Computed values

clean Mo(110), ordered monolayer of the alkyne C10H18 (R-C≡CH → RCC* + ½ H2, R = octyl), 3.58 molecules/nm², 1 per cell
functional: rev-vdW-DF2
remark: not checked against measurements
reaction energy per molecule (from the uncoated surface and the gas, negative if favourable): -4.09 eV
reaction energy per area (from the uncoated surface and the gas, negative if favourable): -14.6 eV/nm²
work function of the uncoated surface: 4.86 eV

bare Cu(111), ordered monolayer of the phosphonic acid C6H2F5O3P (R-PO(OH)2 → RPO3H* + ½ H2, R = pentafluorophenyl), 2.6 molecules per nm², 1 per cell
functional: BEEF-vdW on rev-vdW-DF2 geometries
remark: not checked against measurements
reaction energy per molecule (from the uncoated surface and the gas, negative if favourable): -1.05 eV
work function of the uncoated surface: 4.99 eV

(101)-oriented α-cristobalite SiO$_{2}$ with 4.9 × 10¹⁴ single ≡Si-OH groups per cm², ordered monolayer of the silanetriol C6H8O3Si (O-H* + R-Si(OH)3 → O-Si(OH)2R* + H2O, R = phenyl), 4.9 molecules/nm², 2 per cell
functional: optB88-vdW on rev-vdW-DF2 geometries
remark: not checked against measurements; the silanes aren't cross-linked; includes a rearrangement of the surface
reaction energy per molecule (from the uncoated surface and the gas, negative if favourable): -1.11 eV

clean Ru(0001), ordered monolayer of the thiol C11H25NS (R-SH → RS* + ½ H2, R = 11-aminoundecyl), 3.97 molecules/nm², 1 per cell
functional: rev-vdW-DF2
remark: not checked against measurements
reaction energy per molecule (from the uncoated surface and the gas, negative if favourable): -3.14 eV
reaction energy per area (from the uncoated surface and the gas, negative if favourable): -12.5 eV/nm²
work function of the uncoated surface: 5.34 eV

clean Au(111), ordered monolayer of the phosphonic acid C12H27O3P (R-PO(OH)2 → RPO3* + H2, R = dodecyl), 4.58 molecules/nm², 1 per cell
functional: BEEF-vdW on rev-vdW-DF2 geometries
remark: not checked against measurements; without the herringbone reconstruction
reaction energy per molecule (from the uncoated surface and the gas, negative if favourable): 1.07 eV
work function of the uncoated surface: 5.34 eV

bare W(110), ordered monolayer of the sulfonic acid C12H26O3S (R-SO3H → RSO3* + ½ H2, R = dodecyl), 4.04 molecules per nm², 2 per cell
functional: r2SCAN+rVV10 on rev-vdW-DF2 geometries
remark: not checked against measurements
reaction energy per molecule (from the uncoated surface and the gas, negative if favourable): -3.59 eV
work function of the uncoated surface: 5.02 eV

bare α-Al2O3(0001), ordered monolayer of the phosphonic acid C11H25O4P (R-PO(OH)2 → RPO3H* + H*, R = 11-hydroxyundecyl, H* on a surface anion), 2.56 molecules per nm², 1 per cell
functional: r2SCAN+rVV10 on rev-vdW-DF2 geometries
remark: not checked against measurements; protons moved, so the layer isn't quite the equation's product; includes a rearrangement of the surface
reaction energy per molecule (from the uncoated surface and the gas, negative if favourable): -5.42 eV

unfunctionalized TiN(100), ordered monolayer of the thiol C2H6S (R-SH → RS* + ½ H2, R = ethyl), 3.74 molecules/nm², 1 per cell
functional: optB88-vdW on rev-vdW-DF2 geometries
remark: not checked against measurements
reaction energy per molecule (from the uncoated surface and the gas, negative if favourable): -1.38 eV